Simulation summary

Formula  Space group  System  Functional  Result
intermetallic AgPd2Zn  Fm-3m, #225  initial space group: Fm-3m  rMS-RPBEl  density of electronic states g(E) within roughly 0.2 eV on either side of the Fermi level 0.193 states/eV per atom; Fermi-surface average of vF 9.282 10⁵ m/s
intermetallic NbWMo2  Fm-3m, #225  at the lattice parameters of NbWCr2  revTPSS  density of electronic states g(E) within roughly 0.2 eV on either side of the Fermi level 0.474 states/eV per atom
intermetallic NbMoAl6  P4/mmm, #123  -  DFT-HSE06  density of electronic states g(E) within roughly 0.2 eV on either side of the Fermi level 0.317 states/eV per atom
ClCs2CuI5Mn  Fmm2, #42  spin-parallel state  HSEsol  largest local magnetic moment (spin contribution) 4.184 μ_B
C14H18Ag2Cl4N2  C2/m, #12  (001) in-plane biaxial strain of +3%  DFT (LDA)  calculated E_gap 0.92 eV
intermetallic TiTa2W4  C2/m, #12  -  DFT-PBEsol  formation energy from the elements -0.05 eV atom⁻¹
AuZn2Ag  P4/mmm  -  SCAN  density of electronic states g(E) within roughly 0.2 eV on either side of the Fermi level 0.229 states/eV per atom; Fermi-surface average of vF 13.51 10⁵ m/s
Ti4RuZn  P4/mmm  -  DFT-r2SCAN  mass density 6.318 g/cm³; mean nearest-neighbor separation 2.701 Å; a 3.050 Å; c 10.11 Å; average distance from the Zn site to its 8 nearest neighbors 2.755 Å
intermetallic MgTaIr2  Fm-3m, #225  -  SCAN  density of electronic states g(E) within roughly 0.2 eV on either side of the Fermi level 0.927 states/eV per atom; Fermi-surface average of vF 3.242 10⁵ m/s
strontium zinc silicide Sr3Zn4Si2  C2/m, #12  (001) in-plane biaxial strain of +2.25%  DFT-r2SCAN  longest Sr bond length in the first coordination shell 3.487 Å; strain along the (001) plane normal -1.139 %
LaPdSn2  P4/nmm  -  DFT-PBEsol  mass density 8.100 g/cm³; mean nearest-neighbor separation 2.968 Å; a 4.514 Å; c 9.715 Å; average distance from the La site to its 12 nearest neighbors 3.303 Å
titanium cobalt germanide TiCoGe  Pnma, #62  -  PET-OMat-S (machine-learned potential)  VRH shear modulus G 73.29 GPa; VRH Young's modulus 190.0 GPa; νH 0.296; longitudinal sound velocity vl (polycrystalline) 5.950 km s⁻¹; vt (polycrystal) 3.201 km s⁻¹; θD from the mean sound velocity 442.7 K
C10H10O4Te2  P-1, #2  -  r2SCAN+D3(BJ)  formation energy from the elements -0.31 eV atom⁻¹
titanium zirconium tantalum selenide TiZrTaSe6  P3m1, #156  -  BEEF-vdW  formation energy from the elements -1.04 eV atom⁻¹
intermetallic ScTa2Ga4  I4/mmm, #139  -  HSEsol  stiffness matrix element C33 304.6 GPa; stiffness matrix element C44 78.27 GPa; νH 0.247; longitudinal sound velocity vl (polycrystalline) 5.218 km s⁻¹; vt (polycrystal) 3.023 km s⁻¹; θD from the mean sound velocity 390.1 K
CH6F6N3As  R-3m, #166  -  PET-OMat-S+D3(BJ) (machine-learned potential)  cell volume per atom 9.9 Å³/atom